formula; system; functional; remark; result
freestanding Hf0.5Zr0.5O2 membrane with (011) faces and 6 cation layers, derived from the polar oIII polymorph (Pca2_1); c as the polar axis, Hf layers alternating with Zr layers, 37 Å² surface cell with 1 H⁺ bound to the negative side and 1 OH⁻ to the positive side; r2SCAN+rVV10; "the same calculation in HSE06 missed its lab check; sensitive to the arrangement of H; the k-mesh can miss a band edge"; "bulk-referenced IP on the positive side of the polarization 7.29 eV; ionisation potential from the bulk valence band maximum at the negatively polarised face 6.19 eV"
polar orthorhombic (Pca21) ZrO2 with Nd on 6.25% of the cation sites and compensating vacancies on 1.56% of the O sites; (111) film at 0% biaxial strain, one quasi-random Zr30Nd2O63 cell; r2SCAN+rVV10; not checked against measurements; "cell parameter a 5.290 angstrom; lattice parameter b 5.085 angstrom; lattice constant c 5.127 angstrom"